DFT results

DFT-HSE06 predicts that TiTaCuC [R3m] (on the lattice of TiTaAuC) has a theoretical band-gap energy of 0.00 eV.
DFT-HSE06 predicts that V₂Ir₃Sn [P4/mmm] has a theoretical band-gap energy of 0.00 eV.